Relaxed structures from a DFT study of interstitial H near the interface of pseudomorphic Al0.5Ga0.5N on GaN(0001)

They can include metastable forms and reference structures, such as a clean host or a free molecule. Learned potentials proposed many of the starting structures, and made any amorphous part.

A periodic cell (Al80Ga240HN320, charge -1), relaxed in HSE06:
641
Lattice="12.7344 11.0283 0 -12.7344 11.0283 0 0 0 25.6158" pbc="T T T"
N 0 1.836 0.732
N -4.78 4.595 0.684
N -1.594 4.597 0.732
N 1.587 4.593 0.683
N 4.778 4.596 0.728
N -6.371 7.351 0.684
N -3.184 7.354 0.728
N -0.006 7.353 0.685
N 3.185 7.356 0.728
N 6.367 7.353 0.685
N -11.142 10.108 0.728
N -7.962 10.106 0.683
N -4.775 10.11 0.729
N -1.596 10.109 0.683
N 1.59 10.114 0.732
N 4.775 10.112 0.687
N 7.961 10.111 0.728
N 11.14 10.107 0.684
N -9.554 12.862 0.686
N -6.365 12.864 0.732
N -3.186 12.865 0.684
N 0.001 12.869 0.729
N 3.181 12.867 0.684
N 6.369 12.869 0.729
N 9.548 12.865 0.684
N -4.775 15.623 0.687
N -1.589 15.625 0.729
N 1.589 15.623 0.684
N 4.776 15.625 0.728
N -3.181 18.382 0.728
N -0.002 18.379 0.684
N 3.185 18.381 0.728
Ga -3.191 3.673 1.335
Ga 0.004 3.679 1.345
Ga 3.178 3.674 1.328
Ga -4.781 6.431 1.334
Ga -1.589 6.437 1.348
Ga 1.586 6.431 1.328
Ga 4.779 6.436 1.342
Ga -9.547 9.193 1.347
Ga -6.373 9.187 1.334
Ga -3.18 9.193 1.347
Ga -0.007 9.188 1.334
Ga 3.187 9.194 1.345
Ga 6.362 9.188 1.334
Ga 9.555 9.193 1.347
Ga -11.138 11.949 1.348
Ga -7.965 11.943 1.334
Ga -4.771 11.949 1.348
Ga -1.598 11.945 1.334
Ga 4.77 11.946 1.335
Ga 11.136 11.944 1.335
Ga 1.595 11.952 1.349
Ga 7.963 11.95 1.347
Ga -6.363 14.707 1.345
Ga -3.188 14.702 1.335
Ga 0.004 14.708 1.348
Ga 3.178 14.702 1.335
Ga 6.371 14.708 1.348
Ga -4.781 17.459 1.334
Ga -1.588 17.465 1.348
Ga 1.586 17.459 1.335
Ga 4.779 17.464 1.348
Ga -0.006 20.215 1.334
N -3.188 3.675 3.297
N 0 3.677 3.304
N 3.181 3.674 3.294
N -4.779 6.432 3.297
N -1.592 6.435 3.305
N 1.588 6.433 3.294
N 4.777 6.435 3.302
N -9.55 9.191 3.305
N -6.37 9.189 3.296
N -3.183 9.192 3.304
N -0.004 9.19 3.297
N 3.185 9.193 3.304
N 6.365 9.19 3.297
N 9.552 9.191 3.304
N -11.142 11.947 3.305
N -7.962 11.945 3.297
N -4.773 11.948 3.305
N -1.594 11.947 3.296
N 4.773 11.948 3.297
N 7.959 11.949 3.305
N 11.139 11.945 3.297
N 1.593 11.95 3.306
N -6.365 14.705 3.304
N -3.185 14.703 3.297
N 0.001 14.706 3.305
N 3.181 14.704 3.297
N 6.368 14.706 3.305
N -4.777 17.461 3.297
N -1.59 17.463 3.305
N 1.589 17.46 3.297
N 4.776 17.462 3.305
N -0.003 20.217 3.296
Ga -0.002 1.838 3.929
Ga -4.776 4.596 3.935
Ga -1.594 4.595 3.929
Ga 1.592 4.596 3.929
Ga 4.773 4.595 3.926
Ga -6.367 7.353 3.934
Ga -3.186 7.352 3.93
Ga 0 7.353 3.931
Ga 3.182 7.352 3.926
Ga 6.367 7.353 3.932
Ga -11.145 10.108 3.931
Ga -7.959 10.11 3.934
Ga -4.777 10.109 3.93
Ga -1.592 10.11 3.934
Ga 1.59 10.109 3.929
Ga 4.775 10.111 3.932
Ga 7.957 10.109 3.93
Ga 11.143 10.11 3.934
Ga -9.551 12.867 3.932
Ga -6.369 12.866 3.929
Ga -3.183 12.867 3.934
Ga -0.002 12.866 3.931
Ga 3.184 12.868 3.935
Ga 6.365 12.866 3.931
Ga 9.55 12.867 3.934
Ga -4.775 15.624 3.933
Ga -1.593 15.623 3.931
Ga 1.592 15.624 3.935
Ga 4.773 15.623 3.932
Ga -3.185 18.38 3.931
Ga 0 18.381 3.935
Ga 3.182 18.38 3.931
N -0.002 1.837 5.889
N -4.777 4.595 5.893
N -1.594 4.595 5.889
N 1.591 4.595 5.889
N 4.774 4.595 5.887
N -6.369 7.352 5.893
N -3.186 7.352 5.89
N -0.002 7.353 5.89
N 3.182 7.353 5.887
N 6.367 7.353 5.89
N -11.144 10.108 5.89
N -7.96 10.108 5.892
N -4.777 10.109 5.89
N -1.593 10.11 5.892
N 1.59 10.11 5.889
N 4.775 10.111 5.891
N 7.958 10.11 5.89
N 11.142 10.109 5.892
N -9.552 12.866 5.89
N -6.368 12.865 5.889
N -3.184 12.867 5.892
N -0.002 12.867 5.891
N 3.183 12.867 5.893
N 6.366 12.867 5.891
N 9.55 12.866 5.892
N -4.775 15.624 5.891
N -1.593 15.623 5.891
N 1.591 15.624 5.894
N 4.774 15.623 5.892
N -3.184 18.381 5.89
N 0 18.38 5.893
N 3.182 18.38 5.891
Ga -3.185 3.676 6.524
Ga -0.002 3.676 6.521
Ga 3.183 3.676 6.52
Ga -4.776 6.433 6.525
Ga -1.594 6.433 6.522
Ga 1.591 6.434 6.52
Ga 4.774 6.433 6.52
Ga -9.552 9.19 6.524
Ga -6.368 9.19 6.525
Ga -3.185 9.19 6.524
Ga -0.001 9.191 6.523
Ga 3.182 9.19 6.521
Ga 6.367 9.191 6.523
Ga 9.549 9.19 6.524
Ga -11.144 11.947 6.522
Ga -7.96 11.947 6.523
Ga -4.777 11.947 6.524
Ga -1.593 11.948 6.525
Ga 1.59 11.948 6.524
Ga 4.775 11.948 6.524
Ga 7.957 11.947 6.525
Ga 11.142 11.947 6.524
Ga -6.369 14.704 6.521
Ga -3.184 14.705 6.524
Ga -0.002 14.704 6.526
Ga 3.183 14.705 6.526
Ga 6.366 14.704 6.526
Ga -4.776 17.462 6.523
Ga -1.593 17.461 6.525
Ga 1.591 17.461 6.526
Ga 4.774 17.461 6.526
Ga -0.001 20.218 6.525
N -3.186 3.676 8.481
N -0.002 3.675 8.479
N 3.183 3.676 8.477
N -4.777 6.433 8.482
N -1.595 6.433 8.481
N 1.59 6.434 8.477
N 4.774 6.434 8.479
N -9.552 9.189 8.483
N -6.368 9.189 8.481
N -3.186 9.19 8.483
N -0.002 9.192 8.479
N 3.182 9.191 8.48
N 6.367 9.191 8.479
N 9.55 9.19 8.483
N -11.145 11.946 8.481
N -7.96 11.946 8.479
N -4.776 11.947 8.482
N -1.593 11.948 8.482
N 1.59 11.948 8.483
N 4.774 11.949 8.481
N 7.957 11.948 8.484
N 11.141 11.947 8.48
N -6.368 14.704 8.48
N -3.184 14.704 8.481
N -0.001 14.704 8.485
N 3.182 14.705 8.483
N 6.365 14.704 8.485
N -4.775 17.462 8.479
N -1.593 17.461 8.484
N 1.591 17.461 8.483
N 4.774 17.461 8.485
N -0.001 20.218 8.482
Ga -0.003 1.837 9.115
Ga -4.775 4.595 9.117
Ga -1.594 4.594 9.115
Ga 1.591 4.596 9.11
Ga 4.773 4.595 9.113
Ga -6.367 7.352 9.117
Ga -3.187 7.352 9.117
Ga -0.001 7.353 9.112
Ga 3.181 7.352 9.113
Ga 6.367 7.353 9.112
Ga -11.145 10.108 9.117
Ga -7.959 10.109 9.114
Ga -4.778 10.109 9.118
Ga -1.593 10.11 9.115
Ga 1.589 10.109 9.116
Ga 4.775 10.11 9.113
Ga 7.957 10.109 9.118
Ga 11.142 10.11 9.116
Ga -9.551 12.866 9.112
Ga -6.369 12.866 9.115
Ga -3.184 12.867 9.116
Ga -0.002 12.866 9.12
Ga 3.183 12.867 9.117
Ga 6.365 12.865 9.12
Ga 9.551 12.867 9.117
Ga -4.776 15.624 9.113
Ga -1.594 15.622 9.119
Ga 1.591 15.624 9.118
Ga 4.773 15.622 9.12
Ga -3.186 18.38 9.118
Ga 0 18.381 9.117
Ga 3.181 18.379 9.119
N -0.005 1.836 11.072
N -4.774 4.596 11.073
N -1.597 4.593 11.072
N 1.592 4.596 11.064
N 4.772 4.593 11.069
N -6.367 7.352 11.072
N -3.19 7.351 11.075
N -0.002 7.355 11.066
N 3.18 7.352 11.069
N 6.37 7.355 11.066
N -11.147 10.106 11.075
N -7.958 10.108 11.069
N -4.78 10.108 11.077
N -1.593 10.112 11.069
N 1.588 10.109 11.073
N 4.776 10.112 11.067
N 7.957 10.109 11.076
N 11.144 10.111 11.072
N -9.55 12.865 11.066
N -6.37 12.864 11.072
N -3.184 12.868 11.072
N -0.004 12.865 11.078
N 3.184 12.867 11.073
N 6.364 12.865 11.079
N 9.552 12.868 11.072
N -4.774 15.624 11.067
N -1.596 15.621 11.078
N 1.593 15.624 11.074
N 4.772 15.621 11.079
N -3.186 18.38 11.076
N 0.001 18.381 11.073
N 3.18 18.378 11.078
Ga -3.185 3.675 11.719
Ga 0 3.677 11.701
Ga 3.18 3.674 11.709
Ga -4.779 6.431 11.717
Ga -1.593 6.433 11.701
Ga 1.588 6.433 11.709
Ga 4.776 6.435 11.698
Ga -9.55 9.191 11.705
Ga -6.371 9.188 11.717
Ga -3.184 9.191 11.705
Ga -0.004 9.191 11.713
Ga 3.184 9.192 11.702
Ga 6.364 9.191 11.713
Ga 9.552 9.192 11.706
Ga -11.144 11.948 11.701
Ga -7.961 11.945 11.712
Ga -4.776 11.949 11.706
Ga -1.597 11.946 11.717
Ga 1.592 11.947 11.708
Ga 4.772 11.945 11.718
Ga 7.961 11.949 11.707
Ga 11.14 11.947 11.718
Ga -6.367 14.705 11.701
Ga -3.189 14.703 11.718
Ga 0 14.705 11.708
Ga 3.18 14.702 11.719
Ga 6.369 14.705 11.708
Ga -4.778 17.459 11.713
Ga -1.592 17.462 11.707
Ga 1.588 17.459 11.718
Ga 4.776 17.462 11.707
Ga -0.004 20.217 11.717
N 0.029 3.694 13.65
N 4.808 6.453 13.646
N -6.336 14.722 13.65
N -3.212 3.66 13.684
N 3.152 3.655 13.669
N -4.808 6.415 13.683
N -1.567 6.449 13.651
N 1.557 6.419 13.669
N -9.521 9.206 13.658
N -6.398 9.171 13.682
N -3.156 9.209 13.658
N -0.033 9.179 13.674
N 3.213 9.211 13.651
N 6.337 9.178 13.675
N 9.582 9.209 13.659
N -7.987 11.926 13.674
N -1.625 11.932 13.683
N 4.745 11.93 13.684
N 11.113 11.931 13.684
N -11.117 11.962 13.65
N -4.747 11.966 13.659
N 1.621 11.964 13.66
N 7.991 11.967 13.66
N -3.216 14.688 13.683
N 0.029 14.721 13.661
N 3.152 14.686 13.685
N 6.398 14.721 13.661
N -4.802 17.443 13.675
N 1.561 17.442 13.684
N -1.561 17.478 13.659
N 4.805 17.478 13.66
N -0.032 20.199 13.682
Ga 0.005 1.845 14.284
Al -4.775 4.594 14.269
Ga -1.584 4.597 14.285
Al 1.59 4.595 14.256
Ga 4.777 4.597 14.271
Al -6.369 7.35 14.267
Ga -3.182 7.354 14.279
Al -0.008 7.356 14.253
Ga 3.185 7.355 14.271
Al 6.369 7.355 14.253
Ga -11.141 10.111 14.279
Al -7.961 10.108 14.265
Ga -4.775 10.112 14.281
Al -1.595 10.11 14.266
Ga 1.595 10.107 14.284
Al 4.771 10.106 14.269
Ga 7.961 10.112 14.281
Al 11.142 10.111 14.268
Al -9.553 12.859 14.252
Ga -6.368 12.872 14.282
Al -3.188 12.867 14.268
Ga 0.001 12.866 14.282
Al 3.181 12.863 14.269
Ga 6.369 12.866 14.283
Al 9.551 12.867 14.269
Al -4.782 15.623 14.268
Ga -1.592 15.624 14.282
Al 1.589 15.621 14.268
Ga 4.778 15.623 14.282
Ga -3.182 18.382 14.28
Al -0.003 18.379 14.267
Ga 3.185 18.381 14.28
N 1.562 4.58 16.139
N -0.054 7.346 16.134
N 6.35 7.344 16.136
N -9.584 12.825 16.134
N 0.034 1.862 16.241
N -4.806 4.575 16.164
N -1.556 4.614 16.241
N 4.802 4.614 16.214
N -6.402 7.331 16.162
N -3.162 7.371 16.235
N 3.212 7.369 16.215
N -11.116 10.12 16.234
N -7.992 10.084 16.159
N -4.752 10.129 16.237
N -1.631 10.095 16.16
N 1.621 10.121 16.239
N 4.74 10.087 16.164
N 7.991 10.13 16.236
N 11.113 10.094 16.163
N 3.15 12.845 16.164
N -6.344 12.888 16.238
N -3.221 12.85 16.163
N 0.028 12.881 16.239
N 6.396 12.881 16.239
N 9.522 12.851 16.163
N -4.814 15.607 16.163
N -1.565 15.639 16.238
N 1.558 15.602 16.163
N 4.804 15.637 16.239
N -3.151 18.399 16.236
N -0.032 18.359 16.162
N 3.211 18.393 16.237
Ga -3.183 3.674 16.813
Al 0.028 3.694 16.828
Ga 3.174 3.654 16.782
Ga -4.786 6.427 16.808
Al -1.589 6.441 16.802
Ga 1.567 6.438 16.782
Al 4.792 6.445 16.781
Al -9.546 9.191 16.802
Ga -6.379 9.184 16.807
Al -3.182 9.196 16.803
Ga -0.014 9.185 16.807
Al 3.188 9.176 16.823
Ga 6.359 9.184 16.808
Al 9.558 9.196 16.803
Al -11.135 11.948 16.802
Ga -7.972 11.94 16.806
Ga -1.607 11.944 16.809
Al 1.597 11.943 16.807
Ga 4.765 11.934 16.811
Ga 11.141 11.949 16.813
Al -4.778 11.956 16.806
Al 7.968 11.952 16.805
Al -6.379 14.718 16.823
Ga -3.202 14.702 16.811
Al 0.003 14.705 16.804
Ga 3.174 14.695 16.808
Al 6.375 14.705 16.804
Ga -4.787 17.46 16.808
Al -1.588 17.464 16.803
Ga 1.581 17.454 16.808
Al 4.78 17.462 16.803
Ga -0.01 20.212 16.808
N 4.876 6.493 18.637
N 3.157 3.559 18.695
N 0.081 3.724 18.718
N -1.582 6.461 18.695
N 1.475 6.471 18.695
N -9.518 9.202 18.697
N -3.158 9.215 18.698
N 3.217 9.183 18.711
N 9.591 9.215 18.697
N -11.115 11.944 18.695
N -4.749 11.972 18.699
N 1.625 11.963 18.7
N 7.999 11.974 18.698
N -6.358 14.74 18.711
N 0.032 14.723 18.698
N 6.403 14.722 18.698
N -1.554 17.479 18.697
N 4.807 17.477 18.698
N -3.204 3.663 18.77
N -4.814 6.413 18.766
N -6.399 9.164 18.766
N -0.049 9.193 18.764
N 6.348 9.187 18.766
N -7.983 11.906 18.764
N -1.631 11.937 18.767
N 4.743 11.925 18.769
N 11.121 11.937 18.77
N -3.223 14.69 18.769
N 3.152 14.683 18.767
N -4.791 17.45 18.766
N 1.56 17.439 18.767
N -0.034 20.193 18.766
Ga 0.028 1.872 19.336
Al -4.774 4.59 19.335
Ga -1.55 4.604 19.336
Al -6.375 7.345 19.336
Ga -3.185 7.359 19.337
Al -0.03 7.365 19.322
Al 6.373 7.358 19.325
Ga -11.138 10.107 19.337
Al -7.963 10.098 19.336
Ga -4.774 10.12 19.335
Al -1.606 10.115 19.336
Ga 1.61 10.094 19.335
Al 4.76 10.088 19.336
Ga 7.971 10.12 19.336
Al 11.142 10.113 19.335
Al -9.556 12.836 19.322
Ga -6.373 12.892 19.335
Al -3.198 12.868 19.336
Ga 0.008 12.867 19.335
Al 3.177 12.857 19.335
Ga 6.376 12.867 19.335
Al 9.554 12.869 19.336
Al -4.804 15.623 19.336
Ga -1.589 15.627 19.335
Al 1.585 15.617 19.335
Ga 4.785 15.624 19.336
Ga -3.17 18.387 19.336
Al -0.006 18.374 19.336
Ga 3.191 18.381 19.336
Al 1.724 4.673 19.381
Ga 4.677 4.654 19.367
Ga 3.184 7.239 19.367
H 3.163 5.505 19.972
N -4.814 4.576 21.229
N -6.405 7.33 21.23
N -0.039 7.335 21.225
N 6.331 7.333 21.227
N -7.995 10.084 21.23
N -1.631 10.092 21.23
N 4.743 10.099 21.234
N 11.107 10.086 21.229
N -9.587 12.843 21.225
N -3.219 12.846 21.231
N 3.148 12.849 21.23
N 9.515 12.846 21.23
N -4.802 15.602 21.234
N 1.557 15.603 21.229
N -0.035 18.359 21.229
N 0.025 1.848 21.304
N -1.571 4.613 21.304
N 1.519 4.554 21.289
N -3.158 7.371 21.3
N -11.113 10.123 21.3
N -4.747 10.124 21.299
N 1.616 10.137 21.302
N 7.99 10.128 21.3
N -6.333 12.875 21.302
N 0.028 12.887 21.298
N 6.399 12.887 21.299
N -1.559 15.642 21.298
N 4.804 15.641 21.298
N -3.152 18.399 21.3
N 3.213 18.396 21.299
N 4.841 4.591 21.352
N 3.212 7.413 21.352
Ga -3.196 3.672 21.863
Al -0.012 3.67 21.881
Ga 3.174 3.68 21.867
Ga -4.786 6.427 21.865
Al -1.585 6.436 21.865
Ga 1.59 6.424 21.867
Al 4.77 6.432 21.87
Al -9.546 9.192 21.867
Ga -6.379 9.184 21.865
Al -3.18 9.193 21.866
Ga -0.009 9.183 21.862
Al 3.186 9.212 21.878
Ga 6.353 9.182 21.863
Al 9.555 9.193 21.866
Ga -7.971 11.944 21.862
Al -4.771 11.947 21.866
Ga -1.604 11.942 21.865
Ga 4.767 11.944 21.864
Ga 11.133 11.939 21.863
Al -11.137 11.953 21.865
Al 1.593 11.953 21.866
Al 7.964 11.951 21.866
Al -6.349 14.698 21.878
Ga -3.192 14.7 21.865
Al 0.004 14.709 21.866
Ga 3.173 14.698 21.865
Al 6.372 14.708 21.866
Ga -4.791 17.455 21.863
Al -1.588 17.465 21.866
Ga 1.581 17.455 21.865
Al 4.78 17.464 21.867
Ga -0.011 20.213 21.865
N -3.223 3.656 23.827
N 0.021 3.689 23.781
N 3.149 3.652 23.837
N -4.811 6.414 23.826
N 1.554 6.417 23.837
N -1.559 6.454 23.765
N 4.812 6.456 23.773
N -9.516 9.209 23.764
N -6.402 9.169 23.826
N -3.15 9.21 23.764
N -0.036 9.173 23.827
N 3.217 9.227 23.779
N 6.333 9.173 23.827
N 9.585 9.21 23.764
N -7.993 11.925 23.827
N -1.626 11.929 23.826
N 4.742 11.933 23.827
N 11.105 11.924 23.827
N -11.109 11.965 23.765
N -4.738 11.964 23.765
N 1.625 11.973 23.764
N 7.993 11.969 23.764
N -6.32 14.717 23.779
N -3.213 14.685 23.828
N 0.036 14.727 23.763
N 3.149 14.687 23.826
N 6.4 14.727 23.763
N -4.808 17.442 23.827
N 1.557 17.442 23.826
N -1.556 17.482 23.764
N 4.809 17.482 23.764
N -0.035 20.198 23.826
Ga 0.002 1.837 24.393
Al -4.781 4.593 24.399
Ga -1.592 4.598 24.393
Al 1.584 4.591 24.392
Ga 4.784 4.596 24.382
Al -6.372 7.35 24.399
Ga -3.179 7.355 24.389
Al -0.004 7.351 24.399
Ga 3.187 7.361 24.382
Al 6.363 7.351 24.399
Ga -11.138 10.113 24.389
Al -7.963 10.107 24.398
Ga -4.77 10.111 24.39
Al -1.596 10.108 24.397
Ga 1.594 10.117 24.392
Al 4.773 10.112 24.402
Ga 7.963 10.112 24.388
Al 11.137 10.106 24.398
Al -9.555 12.864 24.399
Ga -6.361 12.866 24.392
Al -3.187 12.864 24.398
Ga 0.004 12.871 24.389
Al 3.179 12.866 24.398
Ga 6.372 12.871 24.39
Al 9.546 12.864 24.398
Al -4.775 15.621 24.402
Ga -1.586 15.627 24.39
Al 1.588 15.622 24.399
Ga 4.78 15.627 24.39
Ga -3.18 18.383 24.388
Al -0.004 18.378 24.399
Ga 3.188 18.383 24.39
